| Crystal | Method | Remark | ΦBn [eV] | ΦBp [eV] |
|---|---|---|---|---|
| TiN (100) [Fm-3m]/Mg2NF (001) [I4_1/amd] Schottky contact, fit 2 | r2SCAN+rVV10 with HSE06 band edges | this method failed a lab check: a barrier's change between two metals on one substrate | 0.844 | 2.83 |